Computed values

2H-WSe$_2$ (space group P63/mmc) with P replacing 2.08% of the Se atoms (6.7×10²⁰ cm⁻³), bulk layered crystal, periodic array of neutral dopants, at the undoped r2SCAN+rVV10 lattice, no spin-orbit coupling; HSE06 on r²SCAN+rVV10 geometries (remark: not checked against measurements; the sampled k-points may miss some valleys); Fermi level position below the valence band maximum: 0.308 eV; distance of the Fermi level below the bottom of the conduction band: 1.667 eV
Fd-3m Ge with [Be_Ge] = 1.4×10²¹ cm⁻³ (3.12% of lattice sites), periodic array of neutral dopants, at the undoped r2SCAN lattice, no spin-orbit coupling, conduction band edge taken at L; HSE06 on r²SCAN geometries (remark: not checked against measurements); Fermi level position below the valence band maximum of the undoped host at the same hole concentration with a jellium background: 0.741 eV
bulk ZnSe (F-43m) in which 1.56% of the selenium sites are occupied by nitrogen (impurity density 3.4×10²⁰ cm⁻³), periodic array of neutral dopants, at the undoped r2SCAN lattice, no spin-orbit coupling; r2SCAN meta-GGA (remark: not checked against measurements); valence band maximum minus Fermi energy for the pristine crystal with an equal number of holes in the rigid-band picture: 0.091 eV; D(E$_F$) for rigid bands of the pure host at matched hole density: 5.7e+21 per eV per cm³
boron-doped Si$_3$Ge (P-4m2) containing 3.8×10²⁰ cm⁻³ of substitutional B_Si (1.04% of that sublattice), ordered alloy, periodic array of neutral dopants, site beside 4 Si, at the undoped r2SCAN lattice, site symmetry -42m, no spin-orbit coupling; TASK on r²SCAN geometries (remark: not checked against measurements; another form is close in energy, and other methods may prefer it); valence band maximum minus Fermi energy for the pristine crystal with an equal number of holes in the rigid-band picture: 0.209 eV; D(E$_F$) for rigid bands of the pure host at matched hole density: 3e+21 per eV per cm³
heavily cadmium-doped GaAlAs$_2$ (P-4m2) with 12.5% aluminum-site substitution (1.4×10²¹ cm⁻³), ordered alloy, periodic array of neutral dopants, at the undoped r2SCAN lattice, no spin-orbit coupling; TASK on r²SCAN geometries (remark: not checked against measurements); Fermi level position below the valence band maximum of the undoped host at the same hole concentration with a jellium background: 0.294 eV
bulk BP (F-43m) in which 1.56% of the phosphorus sites are occupied by germanium (impurity density 6.7×10²⁰ cm⁻³), periodic array of neutral dopants, at the undoped r2SCAN lattice, no spin-orbit coupling; HSE06 on r²SCAN geometries (remark: not checked against measurements); Fermi level position below the valence band maximum: 0.218 eV; distance of the Fermi level below the bottom of the conduction band: 2.054 eV
GaAs (F-43m) with Ca on 6.25% of the Ga sites (1.4×10²¹ cm⁻³), periodic array of neutral dopants, at the undoped r2SCAN lattice, no spin-orbit coupling; r2SCAN meta-GGA (remark: not checked against measurements); Fermi level position below the valence band maximum: 0.229 eV; distance of the Fermi level below the bottom of the conduction band: 1.214 eV
beryllium-doped 3C-SiC (F-43m) with [Be_Si] = 7.6×10²⁰ cm⁻³ (1.56% of that sublattice), periodic array of neutral dopants, at the undoped r2SCAN lattice, site symmetry 3m, no spin-orbit coupling; r2SCAN meta-GGA (remark: not checked against measurements; another form is close in energy, and other methods may prefer it); valence band maximum minus Fermi energy for the pristine crystal with an equal number of holes in the rigid-band picture: 0.096 eV; D(E$_F$) for rigid bands of the pure host at matched hole density: 1.1e+22 per eV per cm³
bulk GaP (F-43m) in which 1.56% of the phosphorus sites are occupied by germanium (impurity density 3.9×10²⁰ cm⁻³), periodic array of neutral dopants, at the undoped r2SCAN lattice, no spin-orbit coupling; TASK on r²SCAN geometries (remark: not checked against measurements); Fermi level position below the valence band maximum: 0.131 eV; distance of the Fermi level below the bottom of the conduction band: 2.359 eV
2H-MoSe$_2$ (space group P63/mmc) with V replacing 4.17% of the Mo atoms (6.7×10²⁰ cm⁻³), bulk layered crystal, periodic array of neutral dopants, at the undoped r2SCAN+rVV10 lattice, no spin-orbit coupling; r²SCAN on r²SCAN+rVV10 geometries (remark: not checked against measurements; the sampled k-points may miss some valleys); Fermi level position below the valence band maximum: 0.240 eV; distance of the Fermi level below the bottom of the conduction band: 1.200 eV
Ge (Fd-3m) with V on 0.781% of the Ge sites (3.4×10²⁰ cm⁻³), periodic array of neutral dopants, at the undoped r2SCAN lattice, no spin-orbit coupling, conduction band edge taken at L; TASK on r²SCAN geometries (remark: not checked against measurements); Fermi level position below the valence band maximum: 0.194 eV; distance of the Fermi level below the bottom of the conduction band: 1.059 eV
bulk CdTe (F-43m) in which 3.12% of the cadmium sites are occupied by copper (impurity density 4.5×10²⁰ cm⁻³), periodic array of neutral dopants, at the undoped r2SCAN+rVV10 lattice, no spin-orbit coupling; LAK on r²SCAN geometries (remark: not checked against measurements); Fermi level position below the valence band maximum: 0.096 eV; distance of the Fermi level below the bottom of the conduction band: 1.392 eV
bulk ZnSe (F-43m) in which 1.56% of the zinc sites are occupied by lithium (impurity density 3.4×10²⁰ cm⁻³), periodic array of neutral dopants, at the undoped r2SCAN lattice, no spin-orbit coupling; LAK on r²SCAN geometries (remark: not checked against measurements); Fermi level position below the valence band maximum: 0.086 eV; distance of the Fermi level below the bottom of the conduction band: 2.422 eV
GaP (F-43m) with 6.25% of the P atoms replaced by Ge (1.5×10²¹ cm⁻³), periodic array of neutral dopants, at the undoped r2SCAN lattice, no spin-orbit coupling; r2SCAN meta-GGA (remark: not checked against measurements); valence band maximum minus Fermi energy for the pristine crystal with an equal number of holes in the rigid-band picture: 0.335 eV; D(E$_F$) for rigid bands of the pure host at matched hole density: 7.3e+21 per eV per cm³
InAlP2 (P-4m2) with Mg on 3.12% of the Al sites (3.4×10²⁰ cm⁻³), ordered alloy, periodic array of neutral dopants, at the undoped r2SCAN lattice, no spin-orbit coupling; LAK on r²SCAN geometries (remark: not checked against measurements); valence band maximum minus Fermi energy for the pristine crystal with an equal number of holes in the rigid-band picture: 0.142 eV; D(E$_F$) for rigid bands of the pure host at matched hole density: 4.5e+21 per eV per cm³
bulk SiGe (F-43m) in which 1.56% of the silicon sites are occupied by zinc (impurity density 3.7×10²⁰ cm⁻³), ordered alloy, periodic array of neutral dopants, at the undoped r2SCAN lattice, no spin-orbit coupling; TASK on r²SCAN geometries (remark: not checked against measurements); valence band maximum minus Fermi energy for the pristine crystal with an equal number of holes in the rigid-band picture: 0.329 eV; D(E$_F$) for rigid bands of the pure host at matched hole density: 3.6e+21 per eV per cm³